formula; space group; case; method; remark; principal ²⁷Al hyperfine coupling of smallest magnitude [MHz]; intermediate-magnitude principal value of the ²⁷Al hyperfine tensor [MHz]; largest-magnitude principal value of the ²⁷Al hyperfine tensor [MHz]
wurtzite AlN; P63mc; Mg on Al's site next to interstitial H, charge -1, spin 1/2, about Cs symmetry, nucleus: Al with 4 N at 1.87 to 1.90 Å, 4.0 Å from the atom with the most spin; HSE06; "this charge is never the stable one; the isotropic part lacks core polarization"; 24.2; 24.2; 31.1